First-principles data

| crystal | symmetry | system | functional | result |
|---|---|---|---|---|
| Ta2NbWC4 | No. 99 | - | PBEsol+DMFT | largest lasting magnetic moment of any d shell in the paramagnetic regime 0.056 μB; highest instantaneous on-site magnetic moment of the d electrons 1.651 μB; quasiparticle mass enhancement 1.014 |
| VRhSb(110) surface | No. 216 | slab thickness = 6.4 Å | PBEsol+DMFT | largest lasting magnetic moment of any d shell in the paramagnetic regime 1.920 μB; highest instantaneous on-site magnetic moment of the d electrons 2.582 μB; quasiparticle mass enhancement 3.063 |
| CoNi2 | - | slab cut parallel to the (001) plane, ~12 Å thick ({111} of the parent cubic lattice), outermost Ni replaced by Pt | PBEsol+DMFT | largest lasting magnetic moment of any d shell in the paramagnetic regime 1.315 μB; highest instantaneous on-site magnetic moment of the d electrons 1.770 μB; quasiparticle mass enhancement 2.504 |
| NbAgGe2 | No. 129 | - | PBEsol+DMFT | largest lasting magnetic moment of any d shell in the paramagnetic regime 0.045 μB; highest instantaneous on-site magnetic moment of the d electrons 1.725 μB; quasiparticle mass enhancement 1.075 |
| MgMn2Te4 | No. 141 | neutral vacancy on the Mg sublattice (V_Mg), supercell size: 28 atoms | PBEsol+DMFT | largest lasting magnetic moment of any d shell in the paramagnetic regime 3.932 μB; highest instantaneous on-site magnetic moment of the d electrons 4.039 μB |
| CoNiAgCu | No. 25 | substitutional Cd on the Ag site (Cd_Ag), substituted fraction x = 1/8 | PBEsol+DMFT | largest lasting magnetic moment of any d shell in the paramagnetic regime 1.462 μB; highest instantaneous on-site magnetic moment of the d electrons 1.796 μB |
| Zr3CrAl2C2 | P3m1 | neutral Al-on-Zr antisite (site 1 of 3), 32-atom cell | PBEsol+DMFT | largest lasting magnetic moment of any d shell in the paramagnetic regime 1.198 μB; highest instantaneous on-site magnetic moment of the d electrons 2.315 μB |
| CaNiCN | - | slab cut parallel to the (100) plane, about 9 Å thick, orientation given in the ordered crystal's axes, with lead in place of the outermost calcium | PBEsol+DMFT | largest lasting magnetic moment of any d shell in the paramagnetic regime 0.011 μB; highest instantaneous on-site magnetic moment of the d electrons 0.782 μB; quasiparticle mass enhancement 1.017 |
| Pt3Ni5 | Cmmm | - | PBEsol+DMFT | largest lasting magnetic moment of any d shell in the paramagnetic regime 0.323 μB; highest instantaneous on-site magnetic moment of the d electrons 1.063 μB; quasiparticle mass enhancement 1.817 |
| RbCuCl3 (rubidium copper trichloride) | No. 139 | neutral Cl-on-Cu antisite (Cl_Cu) (4-fold site), supercell size: 30 atoms | PBEsol+DMFT | largest lasting magnetic moment of any d shell in the paramagnetic regime 0.032 μB; highest instantaneous on-site magnetic moment of the d electrons 0.520 μB |
| Mn2Ga2Sn(0001) surface | No. 164 | slab thickness = 5.0 Å | PBEsol+DMFT | largest lasting magnetic moment of any d shell in the paramagnetic regime 3.355 μB; highest instantaneous on-site magnetic moment of the d electrons 3.518 μB |
| LaRhSi | P213 | (001) surface, 12.7 Å film | PBEsol+DMFT | largest lasting magnetic moment of any d shell in the paramagnetic regime 0.077 μB; highest instantaneous on-site magnetic moment of the d electrons 1.160 μB; quasiparticle mass enhancement 1.031 |